Computed values

[PET-OMat-S (machine-learned potential)] B3Al3N5P [P3m1]: ΔEf = -0.86 eV/atom
[PBEsol] LiBSe2 [P3m1] (remark: doubtful: it includes the strain energy of another functional's geometry): ΔEf = -0.30 eV/atom
[PBE] Tb3Fe2Si7 [Cmmm]: ΔEf = -0.62 eV/atom
[PBEsol] Sr2Cu3O4Cl2 [I4/mmm] (remark: doubtful: it includes the strain energy of another functional's geometry): ΔEf = -1.57 eV/atom
[PW91] Zr3TiZnAl3 [Pm] (remark: doubtful: it includes the strain energy of another functional's geometry): ΔEf = -0.38 eV/atom
[PBEsol] RuNiGe4 [R-3m]: ΔEf = -0.16 eV/atom
[LDA] CdBr2 (cadmium bromide) [P-3m1]: ΔEf = -1.35 eV/atom; vs measured: CdBr2 (R-3m): formation enthalpy -316.2 kJ/mol (298 K)
[PBEsol] TiSiC2 [Pmm2]: ΔEf = 0.27 eV/atom